First-principles data

BiAg5Ba2Se2S4 [No. 12] / PET-MAD-S 1.6+D3(BJ) (machine-learned potential) / V/N 24 Å3/atom
Ga4Te5S [No. 8] / DFT (PBEsol) / bulk elastic modulus 20 GPa